| Crystal | Symmetry | System | Theory | Remark | Highest zone-center phonon [cm⁻¹] |
|---|---|---|---|---|---|
| GeBi₂Te₄ | - | free-standing 2D crystal | PBEsol | without LO-TO splitting | 157 |
| ordered Hg₀.₅Zn₀.₅Se | P3m1 | shear strain of +4.5% between the [11-20] and [1-100] directions | Stillinger-Weber (force field) | without LO-TO splitting | 318 |
| Ag₅PS₄I₂ | Amm2 | - | r2SCAN+D3(BJ) | without LO-TO splitting | 512 |
| L10-ordered MnGa | - | under 9 GPa pressure | LDA | without LO-TO splitting | 312 |